PET-OMAD-S (machine-learned potential) gives InCdTi₁₀ in C2/m (remark: doubtful: it relaxed to a cell whose proportions differ from the given one's by over 8%) a lowest optical phonon at the zone centre (negative if imaginary) of 82.33 cm⁻¹.

HSE gives SnAuAgPd₃ in Pm a calculated band gap of 0.00 eV.

GGA-PBEsol predicts that InAsO4 in Cmcm has an electron effective mass of 0.28 m_e.

HISS gives Co₃ZrSi₂ in P6/mmm (remark: without LO-TO splitting) a highest zone-center phonon of 504 cm-1.